DFT results

| Compound | Symmetry | System | Method | Remark | Calculated VBM–CBM gap [eV] | experiment |
|---|---|---|---|---|---|---|
| hexagonal Pd2Ge | - | -3% biaxial strain in the (0001) plane | HSE12s | - | 0.00 | - |
| CsCl-type RhIn | Pm-3m | +0.8% biaxial strain in the (110) plane | SCAN | - | 0.00 | - |
| CaCdAg4S4 | C2/m | - | DD-RSH-CAM | - | 1.10 | - |
| MgLaNi2Sb2 | P-3m1 | on the lattice of MgLaNi2As2 | PBEsol+DMFT | - | 0.00 | - |
| CaGa2Se2Te2 | Cccm | - | PBE0 | - | 2.48 | - |
| ordered ZnS0.5Te0.5 | P3m1 | - | HSE06 hybrid DFT | - | 1.23 | ZnS0.5Te0.5 (alloy): band gap 2.36 eV |
| MnRh2Al3 | P4/mmm | -1.5% biaxial strain in the (001) plane | HSE06 hybrid DFT | - | 0.00 | - |
| Li2ZnGeTe4 | I-4 | - | HSE06 hybrid DFT | - | 1.80 | - |
| Ag2PdSn | Amm2 | on the lattice of Ag2InSn | optB88-vdW | - | 0.00 | - |
| MgPt2In | I4/mmm | +1.5% biaxial strain in the (001) plane | HSE06 hybrid DFT | - | 0.00 | - |
| LaPd4Zn | Cmmm | -4.5% biaxial strain in the (100) plane | HSE06 hybrid DFT | - | 0.00 | - |
| Mg3Au2Ag | P4/mmm | on the lattice of Mg3Ir2Ag | r²SCAN+rVV10 | - | 0.00 | - |
| La2InGe | P4/mmm | - | HSE06 hybrid DFT | - | 0.00 | - |
| In2Sc2Zr | I4/mmm | - | r2SCAN meta-GGA | - | 0.00 | - |
| HfPb2GeO8 | Imm2 | - | BEEF-vdW | doubtful: the gap is so narrow that the bands may be crossed or inverted | 0.03 | - |
| ScGaN2 | R-3m | +2.4% uniaxial strain along [11-20] | evGW0@r²SCAN | - | 2.75 | - |
| ZrHf2NbN4 | P4/mmm | - | PBEsol+DMFT | - | 0.00 | - |
| VTiSiC3 | P3m1 | +3.6% shear strain between [11-20] and [1-100] | MS2 | - | 0.00 | - |
| CuF3 | C2/m | - | PBE0 | - | 4.30 | - |
| ordered YIn1.5Ga1.5N4 | P3m1 | on the lattice of Sc2In3Ga3N8 | DSH | - | 2.15 | - |
| AgAlSTe | I212121 | - | evGW0@r²SCAN | - | 2.14 | - |
| SrPdZnAl2 | I4mm | - | r2SCAN meta-GGA | - | 0.00 | - |
| Ga6N2P3As | P3m1 | +3% biaxial strain in the (0001) plane, other dimensions held | HISS | - | 0.00 | - |
| Ca2PF | Pmmn | +1% biaxial strain in the (001) plane | MS1 | - | 1.72 | - |
| RbCdYBr5Cl | P1 | +2% uniaxial strain along [001] | DD-PBE0 | - | 6.21 | - |
| AgSiF6 | P-1 | - | HSE06 hybrid DFT | - | 0.00 | - |
| Ba4CoCuO6 | C2/m | - | r2SCAN meta-GGA | - | 0.98 | - |
| ZnAlBO4 | I-4 | +0.8% biaxial strain in the (001) plane | DD-r²SCANH | - | 7.99 | - |
| BaSnO3 | C2/m | - | HSE06 hybrid DFT | - | 3.83 | BaSnO3 (cubic perovskite, Pm-3m): band gap 2.99 eV (single crystal, 297 K, indirect, optical transmission) |
| ε-Bi2O3 | - | -3% biaxial strain in the (100) plane | DFT-LDA | - | 1.88 | Bi2O3 (phase not stated): band gap 2.8 eV (n-type) |
| TiClI3 | P63mc | at 3 GPa | TASK | - | 2.05 | - |
| SrAsH | P21/m | - | GW (G0W0 from r²SCAN) | - | 1.71 | - |